First-principles data

C (Fd-3m), S on C's site next to S on C's site, charge +1, spin 1/2, about C2h symmetry, nucleus: C with 3 C at 1.51 to 1.55 Å and 1 S at 1.73 Å, 1.73 Å from the atom with the most spin, mean of 4 alike
functional: DD-PBE0 on HSE06 geometries
isotropic ¹³C hyperfine coupling constant: 104 MHz
axial component b of the carbon-13 hyperfine tensor (A∥ = a + 2b): 9.66 MHz
Voronoi atomic spin population ρ: 0.089 electrons

3C-SiC (F-43m), C on Si's site next to a vacancy of Si, 3C polytype, charge -1, spin 3/2, about Cs symmetry, nucleus: C with 3 Si at 1.83 Å, 3.62 Å from the atom with the most spin
functional: PBEsol on HSE06 geometries
isotropic ¹³C hyperfine coupling constant: 38.7 MHz
axial component b of the carbon-13 hyperfine tensor (A∥ = a + 2b): 14.5 MHz
Voronoi atomic spin population ρ: 0.515 electrons